Calculated properties

Ga$_2$B$_3$NP$_4$ (R3m) by DFT (r2SCAN) => energy of formation 0.00 eV/atom
Ru$_6$Rh$_6$CuNi$_3$ intermetallic (Fmm2) by DFT (r2SCAN) => energy of formation 0.10 eV/atom
Sn$_4$NO (I4$_1$md) by hybrid DFT (HSE06) (remark: doubtful: it includes the strain energy of another functional's geometry) => energy of formation 0.28 eV/atom
Ge3Sn4 (R3c) by TM (remark: doubtful: it includes the strain energy of another functional's geometry) => energy of formation 0.10 eV/atom
indium gallium aluminum antimonide (In$_2$Ga$_3$Al$_2$Sb$_7$) (R3m) by DFT (r2SCAN) => energy of formation -0.22 eV/atom
ZnSc2GeO6 (P4/mmm) by WC (remark: doubtful: it includes the strain energy of another functional's geometry) => energy of formation -1.96 eV/atom
In2AlBSb4 (Amm2) by hybrid DFT (HSE06) (remark: doubtful: it includes the strain energy of another functional's geometry) => energy of formation 0.08 eV/atom
Co4Al3Si (P4/mmm) by PET-OMat-S (machine-learned potential) => energy of formation -0.59 eV/atom
Pd$_2$Cd intermetallic (C2/m) by DFT (r2SCAN) => energy of formation -0.37 eV/atom
Zr$_2$VS$_2$Se$_4$ (P3m1) by vdW-DF2 (remark: doubtful: it includes the strain energy of another functional's geometry) => energy of formation -1.26 eV/atom
Lu$_5$Se$_4$P (I4/mmm) by DFT (r2SCAN) => energy of formation -1.83 eV/atom
titanium oxide (TiO$_2$) (P6$_3$/mmc) by DFT (r2SCAN) => energy of formation -3.22 eV/atom; vs experimental value: TiO2 (rutile, P42/mnm): formation enthalpy = -944.6 kJ/mol (298.15 K)
In$_3$Al$_2$As$_2$Sb$_3$ (Cm) by DFT (r2SCAN) => energy of formation -0.31 eV/atom
LaMn$_2$ intermetallic (Fd$\bar{3}$m) by DFT-LDA (remark: not the ground state; doubtful) => energy of formation 0.34 eV/atom
In$_2$Ga$_5$ intermetallic (R$\bar{3}$m) by PET-OMAD-S (machine-learned potential) => energy of formation 0.06 eV/atom
CuAgZnSiSe2Te2 (C2) by hybrid DFT (HSE06) => energy of formation -0.37 eV/atom
Nb$_6$W intermetallic (R$\bar{3}$) by PET-OMAD-S (machine-learned potential) => energy of formation 0.00 eV/atom
indium scandium phosphide (In$_3$Sc$_2$P$_5$) (R$\bar{3}$m) by vdW-DF3-opt1 (remark: doubtful: it includes the strain energy of another functional's geometry) => energy of formation -0.54 eV/atom
K$_3$CeAs$_2$S$_8$ (P2$_1$/c) by MACE-MPA-0 (machine-learned potential) => energy of formation -0.91 eV/atom
yttrium titanium iridium silicide (Y$_2$TiIrSi$_2$) (P$\bar{4}$m2) by OFR2 => energy of formation -0.92 eV/atom
Rb2SnPo2 (Ibam) by DFT (r2SCAN) => energy of formation -0.71 eV/atom
NbMo2O6 (P42/mnm) by DFT (PBEsol) => energy of formation -2.22 eV/atom
V4Mo3Fe (P4/mmm) by DFT (PBEsol) => energy of formation -0.12 eV/atom
Ti3SiC (Pm-3m) by RPA@r²SCAN => energy of formation -0.57 eV/atom
Cd$_2$Al$_2$Te$_4$Se (P$\bar{3}$m1) by PBEsol+D3(BJ) (remark: doubtful: it includes the strain energy of another functional's geometry) => energy of formation -0.26 eV/atom
ordered Sn$_{2.5}$Ge$_{1.5}$C (R3m) by GAM (remark: doubtful: it includes the strain energy of another functional's geometry) => energy of formation 0.69 eV/atom
ordered Sn$_{0.5}$Ge$_{1.5}$C$_3$ (R3m) by rSCAN (remark: doubtful: it includes the strain energy of another functional's geometry) => energy of formation 1.07 eV/atom
RbSrCl₃ (P4/mbm) by hybrid DFT (HSE06) => energy of formation -2.41 eV/atom
MnCo$_2$Ni intermetallic (P4/mmm) by DFT (r2SCAN) (remark: doubtful: it relaxed to a cell whose proportions differ from the given one's by over 8%) => energy of formation -0.07 eV/atom
C$_{10}$H$_8$Br$_2$F$_2$Sb$_2$Pt (P$\bar{1}$) by GAM (remark: doubtful: it includes the strain energy of another functional's geometry) => energy of formation -0.09 eV/atom
zirconium niobium gallium carbide (Zr$_3$NbGa$_2$C$_2$) (P$\bar{3}$m1), P-3m1 order with 17% unlike pairs by OFR2 (remark: doubtful: it includes the strain energy of another functional's geometry) => energy of formation -0.78 eV/atom
ordered MnS$_{0.5}$Te$_{0.5}$ (I$\bar{4}$2d) by MACE-MPA-0 (machine-learned potential) (remark: not the ground state) => energy of formation -0.32 eV/atom